ordered MgS$_{0.25}$Te$_{0.75}$ (space group Cm) ((001) in-plane biaxial strain of +2%) was studied in PET-OMAD-S (machine-learned potential), where its strain-induced change in total energy equals 3.500 meV/atom and its average in-plane stress (tensile positive) equals 0.913 GPa.
Within PET-OMat-S (machine-learned potential), ordered LaZn$_{0.5}$Hg$_{0.5}$HfAs$_3$ (space group Pm) is found to have an E$_{form}$ of -0.8 eV atom⁻¹.
PtHfS$_4$ (space group P-3m1) was studied in LDA, where its mean atomic volume equals 19 Å³ per atom.
Within HSE06, Ni$_4$TaHfSi$_4$ (space group Cmmm) is found to have a compression modulus of 203 GPa.
Within r2SCAN, SnZr$_3$ (space group P6$_3$/mmc) (remark: without LO-TO splitting) is found to have a highest optical phonon frequency at Γ of 203 cm-1.
Within PBEsol, NiLuF$_6$ (space group R-3) is found to have a S-wave velocity of the polycrystalline material of 1.703 km s⁻¹ and an elastic Debye temperature θ$_D$ of 230.4 K.
Within MS0, ordered Mg$_{0.5}$Zn$_{0.5}$La (space group Fm-3m) is found to have a density of states within about 0.2 eV of the Fermi energy of 0.936 states/eV per atom and a Fermi-surface average of v$_F$ of 3.657 10⁵ m/s.
ordered Sn$_{0.1}$Si$_{0.9}$ (space group Imm2) was studied in PBEsol, where its mean atomic volume equals 21 Å³ per atom.
Within r2SCAN, YLaSb$_2$B$_2$N$_2$ (space group P4mm) is found to have a mean atomic volume of 19 Å³ per atom.
Cu$_9$Au$_2$Al (space group P-3m1) was studied in HSE06, where its density of states within about 0.4 eV of the Fermi energy equals 0.246 states/eV per atom, its highest Γ-point phonon frequency of the simulation cell equals 271.9 cm-1 and its E$_{mix}$ (ref. AuCu$_3$ and AlCu$_3$, both Pm-3m) equals 17.86 meV/atom.
Within PBEsol+DMFT, AlCo$_3$ (space group Fm-3m) is found to have a calculated VBM–CBM gap of 0.0 eV.
ordered In$_{0.75}$Al$_{0.25}$As$_{0.5}$Sb$_{0.5}$ (space group Cmm2) (uniaxially strained by +1% along [010]) was studied in SevenNet-l3i5 (machine-learned potential), where its lowest zone-center optical phonon frequency (negative if imaginary) equals 41.48 cm-1.